DFT results

Within transition-state theory with Eckart tunneling on ωB97M-V//ωB97X-D3(BJ), the gas-phase reaction Ru(tmm)(CO)2 + Si(OH)(NH2)3 → RuH(OSi(NH2)3)(tmm)(CO)2 (second reactant: a molecular model of a silanol on nitride; surface modeled: silicon nitride; tmm: trimethylenemethane) (remark: not checked against measurements; in ωB97M-V at 300 °C it's limited by the product's own Gibbs energy, so only an upper bound; the pair has a much lower bound form, so the molecule may stay on the site instead; the new group bends back onto the metal, which a surface may not allow; a species has a lower, rearranged form; needs a change of spin, so may be far slower; a species is a high-lying triplet, not what would really form) is found to have a log10 of the fraction of collisions leading to reaction at 100 °C (singlet path, high-pressure limit) of -20.2, a log10 of the fraction of collisions leading to reaction at 200 °C (singlet path, high-pressure limit) of -17.1, a log10 of the fraction of collisions leading to reaction at 300 °C (singlet path, high-pressure limit) of -15.1 and a log10 of the fraction of collisions leading to reaction at 400 °C (singlet path, high-pressure limit) of -13.8. Within r2SCAN+rVV10, scandium-doped wurtzite AlN (16.7% of cation sites) ((0001) film, equibiaxial strain +3%, one SQS realization, cell contents Al40Sc8N48) (remark: not checked against measurements) is found to have an a-axis lattice parameter of 3.275 Å and a cell parameter c of 4.850 Å.